DFT results

crystal; space group; system; functional; result
LiNbMoB6; R3m; -; r2SCAN; "density 5.56 g/cm^3; decomposition energy (negative if stable) 9 meV per atom; cohesive energy (E_coh) 6.24 eV per atom; DOS(E_F) 0.07 per eV per atom"
NbO6V2; C2/m, No. 12; -; r2SCAN+U; E_f -2.70 eV per atom
SrVO3F; P21/c; -; r2SCAN; "density 4.02 g/cm^3; cohesive energy (E_coh) 5.79 eV per atom"
H6K2MnNa; Fm-3m, No. 225; -; r2SCAN; "highest magnetic moment on any atom 3.04 Bohr magnetons; μ_0M 0.34 T; absolute spin polarisation at the Fermi level 100 %; FM stabilisation energy against the most favourable competing order 31 meV per magnetic atom"
Sr2ScO3Cl; P4/nmm; compare: mixture; LDA; "volume in the local-density approximation 15.78 Å^3/atom; LDA-calculated formation enthalpy ΔH_f at 0 K -3.374 eV per atom"
Cr3Ni3Pd; P63/mmc, No. 194; -; r2SCAN; E_f 0.06 eV per atom
VNiB; F-43m; -; r2SCAN; "density 6.39 g/cm^3; decomposition energy (negative if stable) 428 meV per atom; cohesive energy (E_coh) 5.36 eV per atom; DOS(E_F) 0.96 per eV per atom"
Ag3NbS5Zr; P3, No. 143; -; r2SCAN+rVV10; "density 5.51 g/cm^3; decomposition energy (negative if stable) 42 meV per atom; cohesive energy (E_coh) 4.68 eV per atom; DOS(E_F) 0.12 per eV per atom"